Compound	Case	Functional	Remark	Result
gaseous ZnMe(CH2tBu)	name: methyl(neopentyl)zinc	G0W0@ωB97X-D3(BJ)//ωB97X-D3(BJ)	not checked against measurements	electron binding energy of occupied level 8, numbered downward from the highest with degenerate levels taken together 13.7 eV; electron binding energy of occupied level 9, numbered downward from the highest with degenerate levels taken together 14.0 eV; electron binding energy of occupied level 10, numbered downward from the highest with degenerate levels taken together 15.1 eV; electron binding energy of occupied level 11, numbered downward from the highest with degenerate levels taken together 15.3 eV; electron binding energy of occupied level 12, numbered downward from the highest with degenerate levels taken together 16.3 eV; electron binding energy of occupied level 13, numbered downward from the highest with degenerate levels taken together 16.5 eV
gaseous GaMe3(py)	name: trimethyl(pyridine)gallium	G0W0@ωB97X-D3(BJ)//ωB97X-D3(BJ)	not checked against measurements	electron binding energy of occupied level 8, numbered downward from the highest with degenerate levels taken together 13.9 eV; electron binding energy of occupied level 9, numbered downward from the highest with degenerate levels taken together 14.6 eV; electron binding energy of occupied level 10, numbered downward from the highest with degenerate levels taken together 15.3 eV; electron binding energy of occupied level 11, numbered downward from the highest with degenerate levels taken together 15.7 eV; electron binding energy of occupied level 12, numbered downward from the highest with degenerate levels taken together 16.9 eV; electron binding energy of occupied level 13, numbered downward from the highest with degenerate levels taken together 17.0 eV
gaseous SiBr2	name: dibromosilylene	G0W0@ωB97X-D3(BJ)//ωB97X-D3(BJ)	not checked against measurements	electron binding energy of occupied level 8, numbered downward from the highest with degenerate levels taken together 24.1 eV; electron binding energy of occupied level 9, numbered downward from the highest with degenerate levels taken together 24.9 eV
gaseous GaMe2(CH2SiMe3)	name: dimethyl(trimethylsilylmethyl)gallium	G0W0@ωB97X-D3(BJ)//ωB97X-D3(BJ)	not checked against measurements	electron binding energy of occupied level 8, numbered downward from the highest with degenerate levels taken together 14.5 eV; electron binding energy of occupied level 9, numbered downward from the highest with degenerate levels taken together 15.4 eV; electron binding energy of occupied level 10, numbered downward from the highest with degenerate levels taken together 21.0 eV; electron binding energy of occupied level 11, numbered downward from the highest with degenerate levels taken together 21.5 eV; electron binding energy of occupied level 12, numbered downward from the highest with degenerate levels taken together 21.9 eV; electron binding energy of occupied level 13, numbered downward from the highest with degenerate levels taken together 21.9 eV